Computed values

Pt4W (space group I4/m, #87), (1 1 0) face, 8.8 Å thick film / DFT (PBEsol) / work function Φ 5.1 eV
PrAl2Si2 (space group P-3m1), (10-11) surface, 6.4 Å film / BEEF-vdW / work function Φ 3.9 eV
Sn2Au2CuAg (space group Cmme, #67), (1 1 0) face, 10.6 Å thick film / HISS / work function Φ 4.4 eV
Mo4TaTi (space group Cmmm, #65), (0 1 0) face, 14.3 Å thick film / r2SCAN+SOC / work function Φ 3.9 eV
CaYRh2 (space group P4/mmm), (110) surface, 9.5 Å film / r2SCAN+D3(BJ)-ATM / work function Φ 3.4 eV
IrB (space group Pnma), (001) surface, 8.1 Å film / DFT (PBEsol) / work function Φ 5.1 eV
MgLa2P2, (100) film, about 12 Å thick (on the ordered crystal's own axes) / HSE06 hybrid DFT / work function Φ 2.9 eV
GaPt2YSi (space group P4/nmm, #129), (1 0 0) face, 6.2 Å thick film / r2SCAN meta-GGA / work function Φ 4.2 eV